DFT results

| Compound | Space group | System | Theory | V/N [Å³/atom] |
|---|---|---|---|---|
| Ru4GeP | P4mm, #99 | - | r2SCAN | 14 |
| AgSbCl4 | C2/m, #12 | (100) plane strained biaxially by +3% | PET-OMAD-S+D3(BJ) (machine-learned potential) | 25 |
| B2 TiCo | Pm-3m | - | CHGNet 0.3.0 (machine-learned potential) | 13 |
| GeSi3 | Cm | -0.75% uniaxial strain along [100] | MACE-MPA-0 (machine-learned potential) | 21 |